Relaxed structures from a DFT study of these cases:
- an O vacancy with added S near the interface of amorphous HfO2 on amorphous InGaZn4O7
- an O vacancy near the interface of amorphous HfO2 on amorphous InGaZn4O7

They can include metastable forms and reference structures, such as a clean host or a free molecule. Learned potentials proposed many of the starting structures, and made any amorphous part.

A periodic cell (Ga11Hf40In11O156SZn44, charge +6), relaxed in r2SCAN:
263
Lattice="11 0 0 0 11 0 0 0 26.5684" pbc="T T T"
O 4.374 8.545 0.093
O 10.972 7.126 0.515
O 2.953 6.391 0.59
O 9.728 9.502 0.84
In 1.44 2.538 0.923
O 6.734 8.957 1.006
O 1.946 9.969 1.129
Zn 7.362 7.112 1.156
Zn 0.092 10.798 1.24
O 6.196 5.559 1.279
Zn 5.878 1.821 1.49
O 1.19 4.494 1.461
Zn 2.928 8.301 1.464
In 7.984 10.499 1.631
O 5.205 10.983 1.591
Zn 4.424 5.917 1.963
O 10.838 1.559 2.098
Zn 3.35 0.072 2.178
Zn 10.162 7.861 2.186
O 7.784 1.452 2.267
O 2.599 1.829 2.508
O 5.31 3.322 2.526
O 8.876 4.124 2.678
Zn 6.901 4.367 2.705
Zn 5.553 9.109 2.653
Ga 9.259 2.365 2.828
O 8.421 7.26 2.8
O 4.236 7.755 2.863
Zn 1.416 5.159 3.232
O 3.4 5.405 3.572
O 0.084 6.523 3.638
O 7.053 9.972 3.619
Zn 0.952 1.858 3.792
In 3.712 3.214 3.784
O 10.273 9.207 3.874
O 3.965 10.526 3.999
In 9.037 5.701 4.132
Zn 5.755 0.235 4.399
O 1.692 3.533 4.465
O 2.153 8.395 4.491
Zn 8.244 8.75 4.533
O 9.922 1.884 4.557
O 7.075 4.878 4.618
Ga 3.525 7.036 4.563
Zn 10.142 10.95 4.749
Ga 0.382 7.965 4.766
O 5.031 2.053 5.027
O 1.257 0.316 5.132
Ga 2.704 10.036 5.19
Zn 6.382 3.354 5.505
O 8.267 7.206 5.687
O 4.924 7.275 5.81
O 10.032 4.955 5.888
Zn 1.037 4.68 5.968
Zn 9.529 3.069 6.14
Zn 6.589 6.149 6.076
O 8.854 10.352 6.075
O 2.326 6.144 6.167
O 5.946 10.793 6.388
O 0.067 7.956 6.575
Ga 1.163 1.341 6.702
O 7.739 2.398 6.745
Zn 4.68 1.297 6.778
Ga 7.637 0.475 6.893
O 5.354 4.485 6.877
Zn 5.259 8.947 6.856
O 3.205 9.474 6.912
O 0.448 2.992 7.005
Zn 4.018 5.807 7.114
In 9.444 6.565 7.341
O 2.853 1.123 7.437
Zn 10.131 9.552 7.377
Zn 1.906 7.7 7.539
O 0.085 0.25 7.737
O 7.586 5.56 8.027
O 5.233 2.021 8.534
In 6.539 3.699 8.475
O 6.2 8.337 8.473
Ga 2.619 10.435 8.523
O 7.673 0.227 8.697
O 3.488 6.918 8.665
Zn 0.379 3.785 8.827
O 10.662 5.573 8.753
O 9.375 8.376 8.775
O 1.453 9.044 8.969
Zn 3.337 2.294 9.106
Ga 0.144 0.88 9.473
O 2.242 3.857 9.536
Zn 5.742 0.519 9.666
In 6.68 6.526 9.659
Zn 4.523 8.388 9.699
O 4.14 10.309 9.677
O 1.94 0.793 9.844
O 10.224 2.44 9.786
In 7.72 9.373 9.832
O 5.31 4.918 10.117
Zn 8.35 1.432 10.176
In 3.282 5.631 10.277
In 10.887 8.915 10.377
O 7.305 3.11 10.513
Ga 10.173 5.912 10.459
O 10.067 10.883 10.521
O 8.36 6.107 10.924
O 6.272 8.14 11.017
O 7.057 0.107 11.089
O 4 2.068 11.105
O 0.439 7.059 11.215
Zn 2.312 3.118 11.437
Zn 5.491 3.28 11.412
O 3.783 7.431 11.468
O 8.983 8.851 11.517
In 3.158 0.139 11.58
Zn 8.33 4.291 11.732
O 10.367 4.48 11.658
Zn 10.425 2.544 11.796
O 1.554 9.79 12.035
O 2.364 4.963 12.086
Zn 2.088 7.923 12.189
Zn 9.296 10.614 12.353
O 1.14 2.049 12.501
Zn 8.22 7.431 12.521
Ga 5.164 8.151 12.564
O 4.67 10.035 12.646
Zn 0.515 5.635 12.838
O 9.19 1.523 12.893
Zn 6.458 10.855 12.887
O 4.852 3.858 13.319
O 6.509 6.914 13.434
O 6.432 1.652 13.734
O 8.022 4.172 13.674
Zn 3.298 5.092 13.69
O 3.233 1.046 13.784
Zn 6.229 5.045 13.839
O 9.713 6.346 13.753
Zn 0.942 10.151 13.799
O 1.641 7.149 13.903
O 10.065 9.553 13.924
O 7.201 9.386 14.012
Ga 8.116 2.289 14.216
O 0.896 4.242 14.373
O 4.484 8.195 14.447
Hf 1.506 2.009 14.457
Zn 10.803 7.795 14.475
Zn 3.986 10.206 14.576
Hf 4.725 2.142 14.692
O 0.69 0.448 15.238
O 2.229 9.527 15.238
Hf 8.785 5.583 15.359
Hf 6.316 7.867 15.418
Hf 8.654 9.912 15.383
O 3.46 5.679 15.452
O 8.445 0.946 15.628
O 2.933 2.926 15.574
S 0.181 4.27 15.737
O 10.879 2.759 15.846
O 6.772 5.785 15.79
Hf 2.648 7.573 15.765
O 8.61 7.654 15.794
O 4.973 0.484 15.895
O 8.245 3.539 16.064
O 5.324 3.423 16.182
O 0.605 7.342 16.28
O 6.894 9.525 16.566
O 10.175 9.576 16.639
O 1.173 4.581 16.799
O 4.89 7.514 16.818
Hf 3.453 4.385 16.987
Hf 1.168 10.321 16.994
Hf 6.664 4.323 17.295
Hf 8.99 2.015 17.355
Hf 6.023 0.041 17.533
O 9.028 5.8 17.589
Hf 10.128 7.727 17.612
O 2.568 8.801 17.589
O 2.096 0.905 17.687
O 10.533 0.777 18.057
O 2.95 6.13 18.139
O 10.263 3.333 18.257
O 7.881 0.496 18.387
O 5.027 4.463 18.446
O 7.588 3.053 18.524
Hf 4.106 7.891 18.535
Hf 0.99 2.249 18.611
O 4.969 9.847 18.698
O 2.577 3.606 18.805
O 8.641 8.634 18.793
O 0.212 9.266 18.776
O 5.24 1.529 19.039
O 0.206 6.608 19.178
Hf 9.742 4.981 19.38
Hf 9.534 10.501 19.463
O 5.752 7.446 19.83
Hf 1.926 5.58 19.901
Hf 4.327 3.188 20.016
Hf 4.48 0 20.341
O 2.528 10.38 20.253
O 0.387 4.28 20.359
O 2.938 7.498 20.394
Hf 7.715 7.899 20.41
O 0.92 1.779 20.48
Hf 7.405 2.105 20.52
Hf 1.245 8.843 20.475
O 9.229 1.251 20.584
O 8.839 3.749 20.686
O 8.931 6.405 20.822
O 5.983 3.543 21.035
O 10.995 10.391 21.017
O 3.421 4.742 21.086
O 8.564 9.584 21.14
O 6.361 0.43 21.165
O 3.554 1.616 21.191
Hf 10.411 2.759 21.574
Hf 4.781 7.473 21.709
O 4.694 9.562 21.783
Hf 1.777 0.568 21.937
O 10.94 8.007 22.006
O 1.373 5.966 22.18
O 6.74 8.184 22.232
O 5.794 5.953 22.501
O 1.864 9.51 22.513
O 7.617 2.425 22.641
Hf 9.969 6.184 22.716
Hf 9.942 9.908 22.781
Hf 6.421 10.221 22.82
O 10.892 1.062 22.881
O 1.574 3.018 22.868
Hf 6.47 4.124 23.014
O 10.255 4.173 23.022
Hf 2.726 4.569 23.035
O 3.581 7.279 23.302
Hf 1.552 7.724 23.42
O 8.16 5.53 23.498
O 8.264 10.809 23.521
O 4.529 3.544 23.59
O 8.992 8.094 23.652
O 2.297 0.75 23.96
O 5.7 0.651 24.111
Hf 7.097 7.181 24.153
O 10.982 6.697 24.513
O 6.017 8.942 24.531
Hf 0.571 2.228 24.583
O 10.995 9.59 24.574
Hf 7.723 1.484 24.655
Zn 9.218 4.052 24.796
O 2.431 5.619 24.76
Hf 4.081 1.933 24.891
O 7.253 3.557 24.946
O 9.566 2.013 24.96
O 5.64 6.064 25.162
O 2.201 8.364 25.23
Hf 3.91 7.062 25.431
Hf 1.985 10.357 25.517
O 2.403 2.842 25.609
O 0.035 4.008 25.638
Hf 9.917 8.158 25.661
O 3.796 0.115 25.9
O 8.178 7.208 25.915
O 0.763 0.862 26.189
Hf 5.59 10.116 26.207
O 7.318 0.308 26.263
O 5.223 2.588 26.329
Zn 6.018 4.398 26.282
Hf 1.079 5.606 26.356

A periodic cell (Ga11Hf40In11O156SZn44, charge +5, net moment 1 μB), relaxed in r2SCAN:
263
Lattice="11 0 0 0 11 0 0 0 26.5684" pbc="T T T"
O 4.431 8.501 0.089
O 10.982 7.133 0.539
O 2.956 6.402 0.611
O 9.733 9.497 0.833
In 1.424 2.537 0.877
O 6.769 8.944 0.965
Zn 7.365 7.091 1.125
O 1.946 9.967 1.11
Zn 0.093 10.803 1.203
O 6.191 5.54 1.267
Zn 2.936 8.309 1.42
Zn 5.872 1.788 1.458
O 1.206 4.484 1.474
O 5.202 10.948 1.542
In 7.987 10.497 1.604
Zn 4.431 5.935 1.954
Zn 3.351 0.076 2.13
O 10.832 1.558 2.08
Zn 10.161 7.874 2.181
O 7.784 1.446 2.254
O 2.595 1.834 2.472
O 5.327 3.292 2.508
Zn 5.56 9.114 2.578
O 8.877 4.124 2.672
Zn 6.902 4.357 2.689
Ga 9.258 2.363 2.808
O 8.42 7.258 2.791
O 4.242 7.772 2.855
Zn 1.436 5.164 3.23
O 3.42 5.412 3.577
O 0.091 6.516 3.647
O 7.047 9.968 3.593
In 3.718 3.206 3.749
Zn 0.961 1.867 3.751
O 10.27 9.204 3.872
O 3.956 10.564 3.975
In 9.038 5.703 4.12
Zn 5.757 0.228 4.377
O 9.927 1.897 4.541
O 1.708 3.527 4.466
Ga 3.542 7.06 4.543
O 2.157 8.406 4.49
Zn 8.233 8.739 4.492
O 7.072 4.895 4.599
Zn 10.141 10.96 4.719
Ga 0.387 7.967 4.758
O 5.046 2.064 5.005
O 1.253 0.331 5.101
Ga 2.704 10.059 5.163
Zn 6.383 3.372 5.495
O 8.259 7.219 5.683
O 4.923 7.302 5.812
O 10.029 4.972 5.889
Zn 1.039 4.691 5.952
O 8.846 10.383 6.049
Zn 9.531 3.082 6.12
Zn 6.582 6.163 6.058
O 2.321 6.155 6.162
O 5.952 10.804 6.378
O 0.068 7.97 6.569
Zn 4.689 1.312 6.748
Ga 1.167 1.371 6.661
O 7.742 2.428 6.721
Ga 7.64 0.511 6.874
O 5.37 4.523 6.866
Zn 5.257 8.97 6.861
O 3.202 9.507 6.893
O 0.443 3.012 6.999
Zn 4.012 5.822 7.101
In 9.435 6.581 7.341
Zn 10.12 9.577 7.329
O 2.859 1.164 7.393
Zn 1.911 7.727 7.513
O 0.114 0.252 7.697
O 7.578 5.601 8.054
O 5.237 2.063 8.493
In 6.535 3.742 8.488
O 6.171 8.379 8.525
Ga 2.61 10.477 8.493
O 3.483 6.948 8.644
O 7.689 0.287 8.678
O 9.354 8.408 8.729
Zn 0.358 3.827 8.815
O 10.615 5.604 8.79
O 1.481 9.058 8.964
Zn 3.334 2.344 9.055
Ga 0.138 0.902 9.428
O 2.236 3.909 9.505
O 4.133 10.352 9.648
Zn 5.724 0.583 9.652
In 6.671 6.554 9.692
Zn 4.478 8.431 9.688
O 1.939 0.837 9.789
O 10.226 2.461 9.759
In 7.719 9.432 9.79
O 5.287 4.96 10.104
Zn 8.338 1.479 10.212
In 3.26 5.678 10.264
In 10.874 8.912 10.308
O 7.304 3.167 10.537
Ga 10.137 5.941 10.507
O 10.072 10.876 10.453
O 7.029 0.128 11.048
O 4.026 2.114 11.04
O 8.331 6.136 10.995
O 6.316 8.153 11.1
O 0.447 7.086 11.202
Zn 2.352 3.163 11.391
Zn 5.496 3.347 11.449
O 3.763 7.496 11.432
In 3.154 0.206 11.546
O 8.995 8.86 11.464
O 10.367 4.498 11.676
Zn 10.491 2.572 11.755
Zn 8.322 4.335 11.827
O 1.547 9.896 12.048
O 2.382 4.985 12.097
Zn 2.06 8.035 12.152
Zn 9.352 10.591 12.312
O 1.213 2.024 12.414
Zn 7.929 7.638 12.445
Ga 5.103 8.188 12.59
O 4.644 10.073 12.609
O 9.185 1.509 12.732
Zn 6.441 10.86 12.846
Zn 0.564 5.651 12.853
O 4.898 3.927 13.313
O 6.409 6.893 13.496
O 3.381 1.166 13.746
O 6.419 1.641 13.7
Zn 3.382 5.205 13.664
O 8.05 4.092 13.763
Zn 0.921 10.279 13.827
O 9.959 6.218 13.93
O 1.739 7.221 13.858
O 7.269 9.393 13.909
O 10.101 9.605 13.909
Ga 8.133 2.216 14.081
Zn 6.275 5.005 14.117
O 0.836 4.05 14.339
Hf 1.694 2.055 14.361
Zn 10.863 7.836 14.443
O 4.502 8.332 14.471
Zn 4.04 10.349 14.569
Hf 4.836 2.291 14.796
O 0.656 0.716 15.25
O 2.244 9.727 15.203
O 3.462 5.767 15.436
Hf 8.658 9.931 15.379
Hf 8.868 5.632 15.489
Hf 6.348 7.882 15.452
O 8.513 1.062 15.571
O 2.98 2.972 15.617
Hf 2.76 7.721 15.702
O 8.601 7.763 15.726
S 0.234 4.186 15.766
O 4.988 0.601 15.944
O 6.854 5.878 15.905
O 5.371 3.686 16.147
O 0.76 7.577 16.221
O 8.301 3.737 16.326
O 6.862 9.608 16.487
O 10.204 9.688 16.603
O 1.252 4.675 16.733
O 4.888 7.537 16.824
Hf 3.514 4.46 16.992
Hf 1.192 10.418 16.991
O 9.714 5.894 17.323
Hf 8.89 2.036 17.401
O 2.634 8.903 17.536
Hf 5.986 0.063 17.593
Hf 6.747 4.525 17.614
Hf 10.325 7.829 17.598
O 2.087 0.996 17.705
O 10.494 0.837 18.065
O 10.252 3.367 18.147
O 2.96 6.146 18.168
O 7.869 0.39 18.361
O 7.43 2.878 18.548
O 4.96 4.38 18.518
Hf 0.937 2.294 18.649
Hf 4.068 7.896 18.551
O 0.288 9.389 18.739
O 4.99 9.82 18.734
O 2.531 3.644 18.811
O 8.726 8.551 18.756
O 7.665 5.788 18.91
O 5.17 1.47 19.077
Hf 9.627 5.077 19.328
O 0.338 6.829 19.304
Hf 9.505 10.46 19.468
O 5.652 7.423 19.828
Hf 1.915 5.561 19.919
Hf 4.264 3.141 20.043
Hf 7.711 7.623 20.234
O 2.518 10.319 20.244
O 0.324 4.303 20.307
O 2.928 7.481 20.428
Hf 4.447 10.938 20.383
O 0.89 1.774 20.497
Hf 7.362 2.059 20.542
Hf 1.204 8.756 20.459
O 9.186 1.189 20.583
O 8.816 3.699 20.592
O 9.122 6.39 20.951
O 10.987 10.339 21.022
O 5.926 3.458 21.079
O 3.42 4.744 21.109
O 8.556 9.457 21.09
O 6.349 0.38 21.181
O 3.515 1.553 21.226
Hf 10.353 2.743 21.532
Hf 4.8 7.418 21.704
O 4.706 9.487 21.812
Hf 1.74 0.516 21.923
O 10.973 7.98 22.057
O 6.789 8.072 22.148
O 1.333 5.914 22.245
O 5.845 5.896 22.516
O 1.897 9.475 22.509
O 7.668 2.401 22.632
Hf 10.06 6.106 22.745
Hf 9.92 9.811 22.738
Hf 6.493 10.099 22.754
O 10.884 1.065 22.859
O 1.643 3.023 22.89
Hf 6.48 4.066 23.03
O 10.289 4.06 23.051
Hf 2.766 4.571 23.069
O 3.58 7.162 23.295
Hf 1.581 7.717 23.431
O 8.22 5.434 23.546
O 8.288 10.752 23.51
O 4.551 3.501 23.602
O 9.006 8.038 23.658
O 2.279 0.723 23.939
O 5.73 0.55 24.104
Hf 7.129 7.098 24.1
Hf 0.562 2.242 24.532
O 6.039 8.855 24.483
Hf 7.737 1.424 24.625
O 0.025 6.684 24.566
O 0.01 9.548 24.559
Zn 9.2 4.013 24.828
O 2.461 5.569 24.825
Hf 4.074 1.873 24.855
O 9.563 1.992 24.972
O 7.222 3.476 24.957
O 5.656 6.008 25.153
O 2.261 8.358 25.225
Hf 3.939 7.022 25.43
Hf 1.955 10.347 25.475
O 2.409 2.794 25.583
O 0.035 3.994 25.671
Hf 9.917 8.131 25.659
O 3.794 0.051 25.856
O 8.193 7.151 25.901
Hf 5.606 10.083 26.125
O 0.75 0.857 26.164
O 7.324 0.284 26.252
O 5.176 2.542 26.323
Zn 5.986 4.345 26.276
Hf 1.08 5.605 26.369

A periodic cell (Ga11Hf40In11O156SZn44, charge +6), relaxed in HSE06:
263
Lattice="11 0 0 0 11 0 0 0 26.5684" pbc="T T T"
O 4.402 8.514 0.085
O 10.992 7.125 0.508
O 2.962 6.393 0.568
O 9.733 9.494 0.843
In 1.438 2.542 0.894
O 6.742 8.943 1
Zn 7.363 7.092 1.131
O 1.942 9.969 1.1
Zn 0.087 10.814 1.199
O 6.178 5.547 1.282
O 1.206 4.49 1.445
Zn 2.923 8.301 1.415
Zn 5.887 1.795 1.479
In 7.981 10.479 1.613
O 5.191 10.959 1.564
Zn 4.417 5.957 1.964
O 10.844 1.57 2.083
Zn 3.339 0.086 2.154
O 7.811 1.427 2.234
Zn 10.169 7.853 2.176
O 2.593 1.848 2.482
O 5.335 3.273 2.558
Zn 5.537 9.121 2.618
O 8.868 4.12 2.683
Zn 6.892 4.368 2.702
Ga 9.262 2.363 2.802
O 8.429 7.246 2.791
O 4.203 7.781 2.867
Zn 1.42 5.164 3.211
O 3.404 5.418 3.577
O 0.084 6.528 3.648
O 7.03 9.974 3.61
Zn 0.952 1.875 3.773
In 3.704 3.218 3.757
O 10.253 9.211 3.892
O 3.929 10.557 3.996
In 9.031 5.697 4.12
Zn 5.721 0.227 4.415
O 9.916 1.904 4.538
O 1.697 3.544 4.459
O 2.133 8.412 4.526
Zn 8.235 8.724 4.465
O 7.072 4.891 4.609
Ga 3.506 7.057 4.562
Zn 10.118 10.969 4.741
Ga 0.364 7.971 4.773
O 4.995 2.081 5.04
O 1.242 0.351 5.139
Ga 2.678 10.063 5.19
Zn 6.349 3.379 5.5
O 8.244 7.217 5.678
O 4.896 7.308 5.819
O 10.012 4.976 5.878
Zn 1.024 4.69 5.956
Zn 6.557 6.172 6.036
Zn 9.516 3.087 6.119
O 8.839 10.418 6.085
O 2.307 6.163 6.17
O 5.923 10.829 6.402
O 0.038 7.974 6.581
Ga 1.144 1.377 6.702
O 7.716 2.435 6.743
Zn 4.651 1.339 6.788
Ga 7.612 0.52 6.891
O 5.35 4.54 6.88
Zn 5.223 8.982 6.87
O 3.181 9.53 6.92
O 0.432 3.022 7.028
Zn 3.988 5.843 7.131
In 9.408 6.582 7.323
Zn 10.098 9.585 7.351
O 2.825 1.172 7.452
Zn 1.877 7.727 7.545
O 0.104 0.263 7.749
O 7.559 5.604 8.058
O 5.199 2.086 8.54
In 6.525 3.742 8.455
O 6.132 8.383 8.533
Ga 2.582 10.494 8.526
O 7.64 0.269 8.693
O 3.438 6.926 8.699
O 10.598 5.623 8.756
O 9.328 8.423 8.756
Zn 0.341 3.843 8.855
O 1.45 9.083 8.986
Zn 3.297 2.348 9.12
Ga 0.132 0.926 9.47
O 2.213 3.927 9.6
Zn 5.708 0.57 9.652
In 6.627 6.568 9.659
Zn 4.435 8.43 9.698
O 4.102 10.358 9.684
O 10.203 2.469 9.794
In 7.686 9.43 9.809
O 1.92 0.857 9.859
O 5.264 4.985 10.141
Zn 8.323 1.461 10.185
In 3.248 5.678 10.346
In 10.841 8.956 10.315
O 7.271 3.154 10.469
Ga 10.107 5.998 10.453
O 10.069 10.921 10.512
O 8.305 6.185 10.932
O 7.016 0.139 11.072
O 3.969 2.102 11.114
O 6.286 8.169 11.084
O 0.43 7.119 11.164
Zn 5.468 3.323 11.39
Zn 2.309 3.159 11.474
O 3.74 7.512 11.461
O 8.98 8.914 11.469
In 3.161 0.181 11.585
O 10.338 4.534 11.598
Zn 8.301 4.346 11.665
Zn 10.387 2.601 11.806
O 1.544 9.918 12.071
O 2.334 4.99 12.216
Zn 2.041 8.052 12.173
Zn 7.916 7.661 12.392
Zn 9.338 10.637 12.356
O 1.089 2.207 12.587
Ga 5.091 8.206 12.598
Zn 0.543 5.715 12.746
O 4.652 10.085 12.666
O 9.149 1.547 12.865
Zn 6.458 10.876 12.886
O 4.863 3.866 13.277
O 6.394 6.927 13.445
O 7.98 4.162 13.594
O 3.22 1.117 13.838
O 6.418 1.659 13.765
Zn 3.282 4.973 13.849
O 9.925 6.227 13.78
Zn 0.912 10.247 13.849
Zn 6.173 5.052 13.89
O 1.677 7.283 13.892
O 7.259 9.343 13.948
O 10.078 9.566 13.937
Ga 8.104 2.286 14.227
Hf 1.504 2.065 14.493
Zn 10.814 7.8 14.483
O 4.499 8.307 14.515
Zn 4.005 10.333 14.614
Hf 4.748 2.231 14.735
O 0.065 3.642 15.084
Hf 8.757 5.434 15.148
O 2.225 9.719 15.238
O 0.552 0.601 15.295
O 2.925 3.238 15.306
Hf 6.346 7.819 15.443
Hf 8.651 9.907 15.386
O 3.421 5.788 15.541
O 8.466 0.924 15.603
O 6.798 5.74 15.714
Hf 2.732 7.733 15.698
O 8.664 7.549 15.818
O 4.976 0.568 15.946
S 0.613 4.846 15.869
O 8.254 3.479 16.034
O 5.29 3.523 16.2
O 0.733 7.677 16.289
O 10.323 5.424 16.52
O 6.883 9.522 16.507
O 10.105 9.622 16.707
O 4.984 7.452 16.869
Hf 1.147 10.352 17.003
O 1.332 4.243 17.054
Hf 3.541 4.444 17.062
Hf 8.923 1.92 17.385
Hf 6.776 4.399 17.436
Hf 10.152 7.69 17.527
O 2.705 8.866 17.542
Hf 6.015 0.015 17.562
O 2.046 1.027 17.565
O 10.548 0.777 18.082
O 10.187 3.29 18.151
O 8.194 5.703 18.184
O 2.99 6.106 18.232
O 7.894 0.354 18.361
O 7.513 2.877 18.505
O 5.088 4.446 18.516
Hf 4.132 7.858 18.548
Hf 0.974 2.343 18.594
O 5.024 9.806 18.744
O 8.72 8.55 18.777
O 0.282 9.214 18.754
O 2.681 3.563 18.887
O 0.118 6.469 19.048
O 5.252 1.47 19.085
Hf 9.64 4.923 19.356
Hf 9.571 10.425 19.435
Hf 1.905 5.523 19.929
O 5.758 7.398 19.85
Hf 4.36 3.16 20.058
O 2.557 10.398 20.244
O 0.403 4.17 20.266
O 2.924 7.492 20.407
Hf 7.77 7.777 20.355
Hf 4.516 10.961 20.378
O 0.946 1.736 20.45
Hf 1.299 8.868 20.487
O 9.23 1.189 20.557
Hf 7.413 2.042 20.565
O 8.844 3.671 20.683
O 9.01 6.34 20.91
O 0.011 10.365 21.008
O 6.028 3.511 21.073
O 3.451 4.751 21.11
O 8.619 9.477 21.095
O 6.387 0.367 21.201
O 3.604 1.578 21.241
Hf 10.438 2.696 21.538
Hf 4.835 7.422 21.708
O 4.715 9.496 21.803
Hf 1.802 0.58 21.93
O 10.998 7.977 22.004
O 1.344 5.901 22.167
O 6.792 8.137 22.202
O 5.883 5.93 22.543
O 1.895 9.509 22.509
O 7.631 2.365 22.664
Hf 10.039 6.121 22.723
Hf 9.956 9.841 22.748
Hf 6.435 10.146 22.838
O 10.916 1.051 22.861
O 1.634 2.984 22.851
Hf 6.5 4.074 23.041
O 10.305 4.095 23.001
Hf 2.759 4.551 23.042
O 3.59 7.178 23.267
Hf 1.591 7.704 23.4
O 8.283 10.742 23.506
O 4.55 3.518 23.595
O 8.231 5.452 23.567
O 9.03 8.039 23.64
O 2.306 0.744 23.962
O 5.72 0.583 24.14
Hf 7.137 7.122 24.123
O 0.036 6.691 24.521
O 6.018 8.866 24.519
Hf 7.755 1.429 24.641
Hf 0.585 2.233 24.553
O 0.011 9.564 24.562
Zn 9.223 4.016 24.795
O 2.452 5.599 24.764
Hf 4.085 1.902 24.889
O 9.585 1.993 24.953
O 7.239 3.479 24.959
O 5.664 6.033 25.163
O 2.264 8.369 25.183
Hf 3.941 7.042 25.411
Hf 1.98 10.352 25.489
O 2.412 2.828 25.591
O 0.048 3.999 25.634
Hf 9.935 8.137 25.648
O 3.799 0.082 25.88
O 8.201 7.191 25.905
O 0.772 0.87 26.169
Hf 5.597 10.091 26.182
O 7.33 0.268 26.254
O 5.188 2.569 26.346
Zn 6.001 4.367 26.28
Hf 1.093 5.6 26.338
